DFT results

r2SCAN+U predicts that Sr3CoInO6 (R-3c) has an rms displacement of Sr along c at 298 K of 0.072 Å, an rms thermal displacement of Sr atoms normal to the c axis at 298 K of 0.071 Å, an rms displacement of Co along c at 298 K of 0.052 Å, an rms thermal displacement of Co atoms normal to the c axis at 298 K of 0.057 Å, an rms displacement of In along c at 298 K of 0.054 Å and an rms thermal displacement of In atoms normal to the c axis at 298 K of 0.067 Å.